First-principles data

With HSE06, we obtain for BeWN2 (Pnnm) a theoretical band gap E_g of 1.88 eV.

Calculations on CuAuVO5 (C2/m, No. 12) with r2SCAN+U yield a mass density of 5.73 g/cm^3.

With r2SCAN+U, we obtain for MnO2 (Pbcn, No. 60) a maximal altermagnetic spin-splitting energy of 0.33 eV, an avg. altermagnetic splitting ΔE_avg of 0.056 eV and a stabilization energy of the best altermagnetic state over the best non-altermagnetic state of 0.0 meV per magnetic atom.

With r2SCAN, we obtain for Ag3(HSeO4)(SeO4) (P1, No. 1) a ΔE_f of -0.57 eV atom⁻¹.

Calculations on BiNbO3 (F-43m) with r2SCAN+rVV10 yield a magnetization M of 0.00 Bohr magnetons per atom.

Calculations on AgCrVO4 (Pma2, No. 28) with r2SCAN+U yield a mass density of 5.86 g/cm^3, a signed distance to the hull of all other phases (positive above) of 60 meV/atom and a DOS at the Fermi level of 0.05 per eV per atom.

With r2SCAN+rVV10, we obtain for Ag5TiS4 (P-1, No. 2) (remark: the magnetic order is undecided) a magnetization M of 0.01 Bohr magnetons per atom.

Calculations on SrZrO3 (R-3c, No. 167) with r2SCAN yield a mass density of 5.40 g/cm^3, a signed distance to the hull of all other phases (positive above) of 7 meV/atom and a cohesive energy per atom of 6.79 eV atom⁻¹. Experiment gives SrZrO3 (Pnma) a density of 5.45 g/cm³.

Calculations on Sc4TiMn2Ni (R-3m, No. 166) (double counting: fixed, bands: pbesol, kelvin: 600) with PBEsol+DMFT at 600 K with a fixed double counting, paramagnetic yield a theoretical paramagnetic-phase band gap from dynamical mean-field theory of 0.0 eV, a largest long-lived local moment along one axis in paramagnetic DMFT of 2.26 μ_B and a largest instantaneous local magnetic moment along one axis from DMFT of 2.87 μ_B.

Calculations on Al2WN4 (Fd-3m, No. 227) with r2SCAN yield a magnetization M of 0.00 Bohr magnetons per atom.

Calculations on Ru2P2S (Pnnm) with r2SCAN+rVV10 yield a ΔE_f of -0.46 eV atom⁻¹.

With PBEsol, we obtain for a (110)-oriented surface of FeSi-type CoSi (non-spin-polarized) a γ_surf of 2.36 J/m2.